{"formula": "Ta2Co", "sg": "I4/mcm", "xc": "PBEsol", "ρ(300 K) [micro-ohm cm]": 38.5}
{"formula": "Pd₅In", "sg": "P6̄2m, No. 189", "xc": "PBEsol", "ρ(300 K) [micro-ohm cm]": 10.5}